At the rev-vdW-DF2//r2SCAN+rVV10 level, the reaction N-H* + TiCl4 → N-TiCl3* + HCl (first ligand exchange) on AlN(10-10) with Al-NH2 and N-H surface groups, one on each top Al and N atom (0.93 nm² cell) (remark: r2SCAN+rVV10 missed its lab check on barriers; other bonds change too) shows an activation barrier (from the adsorbed state) of 0.52 eV, a transition-state energy (relative to the separated reactants) of -0.82 eV, a reverse barrier (from the adsorbed products) of 1.11 eV and an overall barrier (largest rise from any state to a later one, desorption included) of 1.49 eV. According to optB88-vdW//r2SCAN+rVV10, the reaction EtOH → OEt* + H* (by O-H scission, opening one of the surface's Si-N bonds; EtOH = ethanol) on β-Si3N4(0001) with surface group densities of 6.0 nm⁻² (OH) and 6.0 nm⁻² (NH) (1.50 nm² cell) (remark: r2SCAN+rVV10 missed its lab check on barriers; the slab has a lower form) has an activation barrier (from the adsorbed state) of 2.30 eV and a transition-state energy (relative to the separated reactants) of 1.47 eV. At the HSE06-D3(BJ)//r2SCAN+rVV10 level, the reaction O-SiMe3* + MoO2Cl2 → O-MoO2Cl* + SiMe3Cl (inhibitor's displacement; following O-H* + SiMe3(NMe2) → O-SiMe3* + HNMe2; the grafted Si is bonded to one O of the surface) on OH-terminated α-cristobalite SiO2(101), 4.9 single SiOH/nm² (1.63 nm² cell) (remark: not checked against measurements) shows an activation barrier (from the adsorbed state) of 2.14 eV, a transition-state energy (relative to the separated reactants) of 1.37 eV, a reverse barrier (from the adsorbed products) of 1.82 eV and an overall barrier (largest rise from any state to a later one, desorption included) of 2.14 eV. According to r2SCAN+rVV10, the etch step CH3Cl(g) → CH3 (on 1 O) + Cl (on 1 Hf) (CH3Cl breaking its C-Cl bond) on bare (-111) surface of monoclinic HfO2 (1.31 nm² cell) (remark: not checked against measurements) has an activation barrier (from the adsorbed state) of 1.28 eV, a transition-state energy (relative to the separated reactants) of 0.46 eV, a reverse barrier of 2.39 eV and an overall barrier (largest rise from any state to a later one) of 1.28 eV. According to rev-vdW-DF2 on r2SCAN+rVV10 geometries, the reaction Si-N + HCl → Si-Cl + H-N of one molecule with one Si-N bond in hydrogenated amorphous silicon carbonitride (SiCN:H) with 39% H (modelled as Si36N22C28H54) (at one 1.77 Å bond picked as typical, with the attacked Si bonded to 3 N and 1 C, and the leaving N to 3 Si at angles of 118° and 122° to the bond) (remark: barely checked against measurements; the glass is a bond-switching model; probably about 0.2 eV too low, to judge by coupled cluster on molecules; the highest of 2 saddles; the molecule is no longer intact at the start) has an activation barrier (from the molecule's lowest state beside the bond) of 0.76 eV. According to rev-vdW-DF2//r2SCAN+rVV10, the reaction NH3 → NH2* + H* (dissociative adsorption) on clean ruthenium (0001) surface (1.01 nm² cell) (remark: r2SCAN+rVV10 missed its lab check on barriers) has an activation barrier (from the adsorbed state) of 1.20 eV, a transition-state energy (relative to the separated reactants) of 0.02 eV and a reverse barrier of 1.35 eV. According to r2SCAN+rVV10, the reaction Si-H* + GeCl4 → Si-GeCl3* + HCl on H-passivated Si(100)-2×1 with each dimer atom bonded to one H (1.18 nm² cell) (remark: this method missed its lab check on barriers; other bonds change too) has an activation barrier (from the adsorbed state) of 1.64 eV and a transition-state energy (relative to the separated reactants) of 1.32 eV. At the r2SCAN+rVV10 level, the reaction SiH4(g) → SiH3* + H* (dissociative adsorption) at the two atoms of one dimer (bare Si and bare Si) on clean Si(001)-2×1 having a lone gallium atom in the subsurface position just under the site (2.36 nm² cell) (remark: this method missed its lab check on barriers) shows an activation barrier (from the adsorbed state) of 0.27 eV, a transition-state energy (relative to the separated reactants) of -0.13 eV and a reverse barrier of 2.11 eV. At the HSE06-D3(BJ)//r2SCAN+rVV10 level, the reaction O-H* + BuCHCH2 → O-(BuCHCH2·H)* (BuCHCH2 = 1-hexene) on non-crystalline Al2O3 with 7.2 surface OH groups per square nanometer (1.11 nm² cell) (remark: r2SCAN+rVV10 missed its lab check on barriers; one patch of a glass that a learned potential made; the slab has a lower form) shows an activation barrier (from the adsorbed state) of 1.71 eV and a transition-state energy (relative to the separated reactants) of 0.86 eV. According to rev-vdW-DF2//r2SCAN+rVV10, the reaction H* + H* → H2(g) (recombinative desorption) at neighbouring atoms of two dimers in one row (Ge-H and Ge-H) on otherwise clean Ge0.875Sn0.125(001)-2×1, strained to the lattice of Ge (−1.9%) (2.56 nm² cell) (remark: r2SCAN+rVV10 missed its lab check on barriers; a state with two lone dangling bonds may have a lower, spin-polarized form; one random arrangement of the alloy) has an activation barrier of 1.08 eV and a reverse barrier (from the adsorbed products) of 0.46 eV. According to rev-vdW-DF2//r2SCAN+rVV10, the etch step HF(g) → F (on 3 Rh) + H (on 3 Rh) (HF breaking its H-F bond) on bare rhodium (111) facet (0.99 nm² cell) (remark: not checked against measurements; its electronic state is in doubt; r2SCAN+rVV10's magnetism here may be an artefact) has an activation barrier (from the adsorbed state) of 0.55 eV, a transition-state energy (relative to the separated reactants) of 0.38 eV, a reverse barrier of 0.71 eV and an overall barrier (largest rise from any state to a later one) of 0.55 eV. At the HSE06-D3(BJ)//r2SCAN+rVV10 level, the reaction O-H* + Ru(chd)(CO)3 → O-Ru(CO)3(chd·H)* (Ru(chd)(CO)3 = tricarbonyl(1,3-cyclohexadiene)ruthenium) on non-crystalline Ta2O5 with 4.7 surface OH groups per square nanometer (1.27 nm² cell) (remark: r2SCAN+rVV10 missed its lab check on barriers; one patch of a glass that a learned potential made; the slab has a lower form) shows an activation barrier (from the adsorbed state) of 1.45 eV and a transition-state energy (relative to the separated reactants) of 0.16 eV. At the r2SCAN+rVV10 level, the reaction BuSH → SBu* + H* (by S-H scission; BuSH = butanethiol) on H-passivated Ge(100)-2×1 with each dimer atom bonded to one H (1.28 nm² cell) (remark: this method missed its lab check on barriers) shows an activation barrier (from the adsorbed state) of 1.34 eV and a transition-state energy (relative to the separated reactants) of 0.95 eV. At the ωB97M-V//r2SCAN+rVV10 level, the etch step *TiF + HF(g) → *TiF-F + H (on 1 OH) (HF splitting its H-F bond; once the site has reacted with 1 HF) on bare anatase TiO2(001) (1.28 nm² cell) (remark: not checked against measurements; a barrierless path may exist; a lower path may exist) shows an activation barrier (from the adsorbed state) of 0.91 eV, a transition-state energy (relative to the separated reactants) of 0.20 eV and a reverse barrier of 1.12 eV. At the HSE06-D3(BJ)//r2SCAN+rVV10 level, the reaction Si2H6(g) → Si2H5* + H* (dissociative adsorption) at the two atoms of one dimer (bare Si and bare Si) on clean Si(001)-2×1, with one As atom just under the site (2.36 nm² cell) (remark: r2SCAN+rVV10 missed its lab check on barriers; a lower path may exist; its electronic state is in doubt) shows an activation barrier (from the adsorbed state) of 0.53 eV, a transition-state energy (relative to the separated reactants) of -0.23 eV, a reverse barrier of 2.26 eV and an overall barrier (largest rise from any state to a later one) of 0.53 eV. At the optB88-vdW//r2SCAN+rVV10 level, the reaction O-H* + Mo(NMe2)4 → O-Mo(NMe2)3* + HNMe2 (Mo(NMe2)4 = tetrakis(dimethylamido)molybdenum) on TiN(111), with a full layer of O in the places of the next N, and H on one O in three (0.93 nm² cell) (remark: r2SCAN+rVV10 missed its lab check on barriers; a lower, reacted state exists; from a constrained structure, not a true saddle) shows an activation barrier (from the adsorbed state) of 0.07 eV.